Computed values

Within r2SCAN+rVV10, tetragonal PbS (lead(II) sulfide) in No. 141 is found to have a crystallographic density Dx of 7.68 g cm⁻³, an energy relative to competing phases of 21 meV per atom and a cohesive energy of 3.74 eV/atom. When PbS (Fm-3m) is measured, the cohesive energy is 574.2 kJ/mol (298.15 K, atomisation enthalpy at 298 K). When PbS (cubic, Fm-3m) is measured, the density is 7.5 g/cm³.

Within PBE, K2Li3AlSe4 in C222 is found to have a crystallographic density Dx of 2.99 g cm⁻³, an energy relative to competing phases of -27 meV per atom and a cohesive energy of 3.30 eV/atom.

Within r2SCAN+rVV10, IrAsS in Pca21 is found to have a crystallographic density Dx of 10.21 g cm⁻³, an energy relative to competing phases of -175 meV per atom and a cohesive energy of 5.30 eV/atom. In experiments on IrAsS (pyrite-type derivative), the density is 10.23 g/cm³ (298 K, X-ray density).

Within r2SCAN+U, FeNbBr6 in P1 is found to have a crystallographic density Dx of 4.22 g cm⁻³ and an energy relative to competing phases of 23 meV per atom.

Within r2SCAN, monoclinic Au8In4Al7 in No. 6 is found to have a crystallographic density Dx of 9.39 g cm⁻³, an energy relative to competing phases of 62 meV per atom, a cohesive energy of 3.60 eV/atom and a Fermi-level density of states of 0.38 per eV per atom.

monoclinic Sr9FeO10 in No. 8 was studied in r2SCAN+U, where its crystallographic density Dx equals 4.91 g cm⁻³ and its energy relative to competing phases equals 53 meV per atom.

Within r2SCAN+rVV10, CsBr2F in P-6m2 is found to have a crystallographic density Dx of 3.36 g cm⁻³, an energy relative to competing phases of 54 meV per atom and a cohesive energy of 2.62 eV/atom.

Within r2SCAN, Li2MgPd2Ge in P3m1 is found to have a crystallographic density Dx of 6.07 g cm⁻³, an energy relative to competing phases of 115 meV per atom, a cohesive energy of 3.31 eV/atom and a Fermi-level density of states of 0.34 per eV per atom.

orthorhombic Cs2Pd3S4 in No. 69 was studied in PBE, where its crystallographic density Dx equals 4.66 g cm⁻³, its energy relative to competing phases equals -116 meV per atom and its cohesive energy equals 3.53 eV/atom. In the lab, Cs2Pd3S4 (C2/m) shows a density of 4.93 g/cm³ (pycnometry).

hexagonal CsHoSe2 in No. 194 was studied in PBE, where its crystallographic density Dx equals 5.81 g cm⁻³ and its energy relative to competing phases equals -59 meV per atom.

Within PBE, tetragonal Li11O2Br7 in No. 139 is found to have a crystallographic density Dx of 3.25 g cm⁻³, an energy relative to competing phases of 21 meV per atom and a cohesive energy of 3.31 eV/atom.

Within r2SCAN, hexagonal Ba5Bi3 in No. 193 is found to have a crystallographic density Dx of 6.03 g cm⁻³, an energy relative to competing phases of -37 meV per atom and a cohesive energy of 3.28 eV/atom. As measured, it has a density of 6.31 g/cm³ (Mn5Si3 type, X-ray diffraction).